Computed values

Calculations on 3R delafossite CuO2Y with r²SCAN yield a slope of the CB edge energy vs. temperature at T = 300 K in a fixed cell of -0.38 meV/K, a fixed-lattice zero-point renormalisation of the conduction band edge of -125 meV and an electron–phonon renormalisation of the conduction band minimum at 300 K with fixed lattice parameters of -200 meV.
Calculations on Y2ZnS4 [Pnma] with r²SCAN yield a specific heat at constant volume at 298 K of 0.432 J/(g K).